{"formula": "WSi2", "sg": "I4/mmm", "case": "solute Cu atoms, chemical potentials bounded by the elemental phases or spontaneous vacancy formation, competing compounds not considered", "xc": "optB86b-vdW on r²SCAN geometries", "remark": "not checked against measurements; may not be converged with the cell's size; this route is in doubt", "equilibrium activation energy of diffusion as an interstitial, from its most stable site (W-rich) [eV]": 5.79, "equilibrium activation energy of diffusion as an interstitial, from its most stable site (Si-rich) [eV]": 5.33}
{"formula": "Si(111) whose top-layer Si atoms each carry one H", "case": "etch step (*Si)GeI3 + H(g) → *Si• + GeHI3(g) (H• breaking the last Ge-Si back bond, from the Ge side), 1.15 nm^2 surface supercell", "xc": "HSE06-D3(BJ)//r²SCAN+rVV10 with a CCSD(T) cluster correction", "remark": "this method missed its lab check on barriers; its electronic state is in doubt; semilocal DFT tends to lower or remove radicals' barriers", "reverse barrier (from the adsorbed products) [eV]": 1.19, "overall barrier (largest rise from any state to a later one, desorption included) [eV]": 0.61}
{"formula": "H interstitial in amorphous Ga2O3", "case": "Δμ = 0 relative to ½H2, EF = CBM, sample 3 with 180 atoms", "xc": "r²SCAN", "remark": "a learned potential made the glass; not checked against measurements; includes a lasting rearrangement of the glass", "formation energy at the most stable site (charge -1, as a hydroxyl beside two trapped electrons) [eV]": 0.33}
{"formula": "O at the coincidence interface of Mo(110) with O-terminated α-quartz SiO2(0001)", "case": "1 solute per 1.19 nm², 17:6 surface unit cell match, twist angle 4.7°, SiO2 strain -0.9% and -4.3%", "xc": "RPBE", "remark": "the same calculation in r2SCAN missed its lab check; an idealized interface, with no sites tried inside the SiO2; the partner has distorted; the conductor would break within itself first; the fracture surfaces are metastable; the bare oxygen-rich face may have a lower form", "Rice-Wang change in the work of separation per solute atom (negative if embrittling) (solute on the Mo fracture surface) [eV]": -1.40}
{"formula": "transition structure for forming AlF2 and SiCl3F from AlF3 and SiCl3 by gas-phase abstraction", "case": "doublet pathway", "xc": "ωB97X-D3(BJ)", "Al-F distance (breaking bond) [Å]": 1.96, "Al-F Mayer bond order (breaking bond)": 0.40, "Si-F distance (forming bond) [Å]": 1.70, "Si-F Mayer bond order (forming bond)": 0.79}
{"formula": "non-crystalline ZrO2 layer over a non-crystalline SiO2 underlayer", "case": "O atom (bonded to 1 Si at 1.62 Å and 2 Zr at 2.18 to 2.23 Å; 0.6 Å into the amorphous SiO2 from the interface) in a stack", "xc": "PBEsol ΔSCF on HSE06 geometries", "remark": "atoms' shifts narrowly missed their lab check; one small model of the interface; includes this model's interface dipole", "core-level O 1s binding-energy shift (relative to the mean line inside the amorphous ZrO2) [eV]": 0.82, "initial-state part of the O 1s shift (relative to the mean line inside the amorphous ZrO2) [eV]": 0.05, "final-state (screening) part of the O 1s shift (relative to the mean line inside the amorphous ZrO2) [eV]": 0.77}
{"formula": "polar orthorhombic (Pca2_1) Hf0.5Zr0.5O2, Al on 6.25% of cation sites, Sc on 6.25% of cation sites, compensating O vacancies on 3.12% of O sites", "case": "zero pressure, single Hf14Zr14Al2Sc2O62 SQS realization, uniform (no nucleation or domain walls) switching through the tetragonal phase", "xc": "GGA-PBEsol", "remark": "not checked against measurements; a more distorted form of the stress-free polar phase is lower", "energy of the reversed state relative to the start, with the dopants left in place [meV per formula unit]": 41.4, "spontaneous polarization (half the charge switched along c) [μC/cm²]": 44.5}
{"formula": "Al5Mo", "sg": "R-3c", "case": "randomly distributed Al vacancies, defect-to-lattice-site ratio 6.2:100, corresponding to 8% of the aluminum positions", "xc": "r²SCAN on PBEsol geometries", "remark": "many defects may have changed form on relaxing", "density of states at the Fermi level [states/(eV atom)]": 0.32}